{"formula": "monoclinic K2NaTlCl6", "sg": "#14", "xc": "r²SCAN+rVV10 shifted to the HSE06 gap", "long-wavelength limit of the optical refractive index n∞": 1.75, "ε_inf": 3.08, "refractive index at 589 nm": 1.80, "long-wavelength Δn": 0.003, "birefringence Δn at 589 nm": 0.003, "νd": 20}
{"formula": "NaPbMnBr5", "sg": "C2/c", "xc": "r²SCAN+U+rVV10 shifted to the HSE06 gap", "long-wavelength limit of the optical refractive index n∞": 1.92, "ε_inf": 3.67, "refractive index at 589 nm": 1.98, "long-wavelength Δn": 0.020, "birefringence Δn at 589 nm": 0.022, "νd": 18}
{"formula": "tetragonal Rb3Hg2Br5Cl2", "sg": "#139", "xc": "r²SCAN+rVV10 shifted to the HSE06 gap", "long-wavelength limit of the optical refractive index n∞": 1.98, "ε_inf": 3.93, "refractive index at 589 nm": 2.19, "long-wavelength Δn": 0.051, "birefringence Δn at 589 nm": 0.014, "photon energy hν at the 1 per micron onset of direct absorption [eV]": 1.94}
{"formula": "monoclinic Na2CePuBr8", "sg": "#10", "xc": "r²SCAN+U shifted to the HSE06 gap", "long-wavelength limit of the optical refractive index n∞": 1.71, "ε_inf": 2.92, "refractive index at 589 nm": 1.73, "long-wavelength Δn": 0.066, "birefringence Δn at 589 nm": 0.072, "νd": 40}
{"formula": "C8H18Cl3FeN2O6", "sg": "C2", "xc": "r²SCAN+U+rVV10 shifted to the HSE06 gap", "long-wavelength limit of the optical refractive index n∞": 1.68, "ε_inf": 2.83, "refractive index at 589 nm": 1.71, "long-wavelength Δn": 0.141, "birefringence Δn at 589 nm": 0.163, "νd": 27}
{"formula": "tetragonal RbMgH2F", "sg": "#123", "xc": "r²SCAN shifted to the HSE06 gap", "long-wavelength limit of the optical refractive index n∞": 1.66, "ε_inf": 2.77, "refractive index at 589 nm": 1.69, "long-wavelength Δn": 0.073, "birefringence Δn at 589 nm": 0.085, "νd": 35}
{"formula": "triclinic RbCoF4", "sg": "#2", "xc": "r²SCAN+U shifted to the HSE06 gap", "long-wavelength limit of the optical refractive index n∞": 1.52, "ε_inf": 2.30, "refractive index at 589 nm": 1.54, "long-wavelength Δn": 0.089, "birefringence Δn at 589 nm": 0.102, "νd": 32}
{"formula": "rhombohedral NiTeF6", "sg": "#148", "xc": "r²SCAN+U shifted to the HSE06 gap", "long-wavelength limit of the optical refractive index n∞": 1.71, "ε_inf": 2.93, "refractive index at 589 nm": 1.75, "long-wavelength Δn": 0.012, "birefringence Δn at 589 nm": 0.013, "νd": 26}
{"formula": "triclinic TbPSe4", "sg": "#2", "xc": "r²SCAN+rVV10 shifted to the HSE06 gap", "long-wavelength limit of the optical refractive index n∞": 2.54, "ε_inf": 6.46, "refractive index at 589 nm": 2.77, "long-wavelength Δn": 0.203, "birefringence Δn at 589 nm": 0.251, "photon energy hν at the 1 per micron onset of direct absorption [eV]": 2.43}
{"formula": "C10H11N3O4", "sg": "P-1", "xc": "r²SCAN+rVV10 shifted to the HSE06 gap", "long-wavelength limit of the optical refractive index n∞": 1.75, "ε_inf": 3.05, "refractive index at 589 nm": 1.79, "long-wavelength Δn": 0.372, "birefringence Δn at 589 nm": 0.429, "νd": 21}
{"formula": "La3AlO6", "sg": "Cmc21", "xc": "r²SCAN shifted to the HSE06 gap", "long-wavelength limit of the optical refractive index n∞": 1.91, "ε_inf": 3.65, "refractive index at 589 nm": 1.94, "long-wavelength Δn": 0.014, "birefringence Δn at 589 nm": 0.015, "νd": 44}
{"formula": "monoclinic C10H11CrNO2", "sg": "#11", "xc": "r²SCAN+rVV10 shifted to the HSE06 gap", "long-wavelength limit of the optical refractive index n∞": 1.84, "ε_inf": 3.40, "refractive index at 589 nm": 1.90, "long-wavelength Δn": 0.122, "birefringence Δn at 589 nm": 0.149, "νd": 21}
{"formula": "orthorhombic C7H4N2O2", "sg": "#19", "xc": "r²SCAN+rVV10 shifted to the HSE06 gap", "long-wavelength limit of the optical refractive index n∞": 1.87, "ε_inf": 3.49, "refractive index at 589 nm": 1.95, "long-wavelength Δn": 0.083, "birefringence Δn at 589 nm": 0.104, "νd": 12}
{"formula": "rhombohedral KLiPb2Br6", "sg": "#146", "xc": "r²SCAN+rVV10 shifted to the HSE06 gap", "long-wavelength limit of the optical refractive index n∞": 2.03, "ε_inf": 4.14, "refractive index at 589 nm": 2.13, "long-wavelength Δn": 0.017, "birefringence Δn at 589 nm": 0.018, "νd": 14}
{"formula": "monoclinic K3AgNp2S6", "sg": "#12", "xc": "r²SCAN+rVV10 shifted to the HSE06 gap", "long-wavelength limit of the optical refractive index n∞": 2.30, "ε_inf": 5.30, "refractive index at 589 nm": 2.71, "long-wavelength Δn": 0.259, "birefringence Δn at 589 nm": 0.867, "photon energy hν at the 1 per micron onset of direct absorption [eV]": 2.15}
{"formula": "monoclinic Rb2PbNpS4", "sg": "#10", "xc": "r²SCAN+rVV10 shifted to the HSE06 gap", "long-wavelength limit of the optical refractive index n∞": 2.35, "ε_inf": 5.53, "refractive index at 589 nm": 2.56, "long-wavelength Δn": 0.253, "birefringence Δn at 589 nm": 0.367, "photon energy hν at the 1 per micron onset of direct absorption [eV]": 1.96}
{"formula": "monoclinic sodium tetrahydroxozincate (Na2Zn(OH)4)", "sg": "#14", "xc": "r²SCAN shifted to the HSE06 gap", "long-wavelength limit of the optical refractive index n∞": 1.55, "ε_inf": 2.41, "refractive index at 589 nm": 1.57, "long-wavelength Δn": 0.021, "birefringence Δn at 589 nm": 0.021, "νd": 50}
{"formula": "orthorhombic BaNd2O4", "sg": "#62", "xc": "r²SCAN shifted to the HSE06 gap", "long-wavelength limit of the optical refractive index n∞": 1.99, "ε_inf": 3.96, "refractive index at 589 nm": 2.03, "long-wavelength Δn": 0.033, "birefringence Δn at 589 nm": 0.036, "νd": 36}
{"formula": "orthorhombic SrInI3", "sg": "#63", "xc": "r²SCAN+rVV10 shifted to the HSE06 gap", "long-wavelength limit of the optical refractive index n∞": 2.14, "ε_inf": 4.58, "refractive index at 589 nm": 2.25, "long-wavelength Δn": 0.060, "birefringence Δn at 589 nm": 0.069, "νd": 14}
{"formula": "tetragonal VSe2O6", "sg": "#103", "xc": "r²SCAN+U shifted to the HSE06 gap", "long-wavelength limit of the optical refractive index n∞": 1.96, "ε_inf": 3.84, "refractive index at 589 nm": 2.01, "long-wavelength Δn": 0.028, "birefringence Δn at 589 nm": 0.027, "νd": 30}
{"formula": "PbMg6O8", "sg": "Fm-3m", "xc": "r²SCAN shifted to the HSE06 gap", "long-wavelength limit of the optical refractive index n∞": 1.81, "ε_inf": 3.28, "refractive index at 589 nm": 1.84, "νd": 37, "photon energy hν at the 1 per micron onset of direct absorption [eV]": 4.53, "calculated energy difference ΔE (absorption onset minus band gap) [eV]": 0.71}
{"formula": "rhombohedral LaSAt", "sg": "#166", "xc": "r²SCAN+rVV10 shifted to the HSE06 gap", "long-wavelength limit of the optical refractive index n∞": 2.30, "ε_inf": 5.29, "refractive index at 589 nm": 2.42, "long-wavelength Δn": 0.026, "birefringence Δn at 589 nm": 0.033, "νd": 14}
{"formula": "triclinic C8H7CoN3OS2", "sg": "#2", "xc": "r²SCAN+rVV10 shifted to the HSE06 gap", "long-wavelength limit of the optical refractive index n∞": 1.83, "ε_inf": 3.34, "refractive index at 589 nm": 1.88, "long-wavelength Δn": 0.325, "birefringence Δn at 589 nm": 0.363, "νd": 23}
{"formula": "RaH2SiP4O14", "sg": "P-1", "xc": "r²SCAN shifted to the HSE06 gap", "long-wavelength limit of the optical refractive index n∞": 1.60, "ε_inf": 2.57, "refractive index at 589 nm": 1.61, "long-wavelength Δn": 0.038, "birefringence Δn at 589 nm": 0.039, "νd": 89}
{"formula": "monoclinic Rb2Ca2USe6", "sg": "#12", "xc": "r²SCAN+rVV10 shifted to the HSE06 gap", "long-wavelength limit of the optical refractive index n∞": 2.24, "ε_inf": 5.01, "refractive index at 589 nm": 2.50, "long-wavelength Δn": 0.129, "birefringence Δn at 589 nm": 0.255, "photon energy hν at the 1 per micron onset of direct absorption [eV]": 2.51}
{"formula": "β-magnesium pyrophosphate", "sg": "#12", "xc": "r²SCAN shifted to the HSE06 gap", "long-wavelength limit of the optical refractive index n∞": 1.61, "ε_inf": 2.58, "refractive index at 589 nm": 1.62, "long-wavelength Δn": 0.008, "birefringence Δn at 589 nm": 0.009, "νd": 90, "measured": "Mg2P2O7 (P21/c): refractive index = 1.602"}
{"formula": "Ag2S", "sg": "Cmcm", "xc": "r²SCAN shifted to the HSE06 gap", "long-wavelength limit of the optical refractive index n∞": 2.77, "ε_inf": 7.65, "refractive index at 589 nm": 3.11, "long-wavelength Δn": 0.221, "birefringence Δn at 589 nm": 0.400, "photon energy hν at the 1 per micron onset of direct absorption [eV]": 2.27, "measured": "Ag2S (P21/c): refractive index = 3.55 (at 589 nm)"}
{"formula": "triclinic C7H10CuO10", "sg": "#2", "xc": "r²SCAN+rVV10 shifted to the HSE06 gap", "long-wavelength limit of the optical refractive index n∞": 1.66, "ε_inf": 2.77, "refractive index at 589 nm": 1.69, "long-wavelength Δn": 0.345, "birefringence Δn at 589 nm": 0.371, "νd": 40}
{"formula": "orthorhombic AgMnPdO4", "sg": "#74", "xc": "r²SCAN+U shifted to the HSE06 gap", "long-wavelength limit of the optical refractive index n∞": 2.90, "ε_inf": 8.40, "refractive index at 589 nm": 3.58, "long-wavelength Δn": 0.227, "birefringence Δn at 589 nm": 0.361, "photon energy hν at the 1 per micron onset of direct absorption [eV]": 1.91}
{"formula": "monoclinic Na9U3Si4O20F2", "sg": "#10", "xc": "r²SCAN+U shifted to the HSE06 gap", "long-wavelength limit of the optical refractive index n∞": 1.69, "ε_inf": 2.84, "refractive index at 589 nm": 1.71, "long-wavelength Δn": 0.086, "birefringence Δn at 589 nm": 0.085, "photon energy hν at the 1 per micron onset of direct absorption [eV]": 4.46}
{"formula": "orthorhombic potassium trisulfide (K2S3)", "sg": "#36", "xc": "r²SCAN+rVV10 shifted to the HSE06 gap", "long-wavelength limit of the optical refractive index n∞": 2.01, "ε_inf": 4.05, "refractive index at 589 nm": 2.12, "long-wavelength Δn": 0.398, "birefringence Δn at 589 nm": 0.490, "photon energy hν at the 1 per micron onset of direct absorption [eV]": 2.52}
{"formula": "cubic Fr2KGaCl6", "sg": "#225", "xc": "r²SCAN+rVV10 shifted to the HSE06 gap", "long-wavelength limit of the optical refractive index n∞": 1.71, "ε_inf": 2.94, "refractive index at 589 nm": 1.74, "νd": 46, "photon energy hν at the 1 per micron onset of direct absorption [eV]": 5.23, "calculated energy difference ΔE (absorption onset minus band gap) [eV]": 0.34}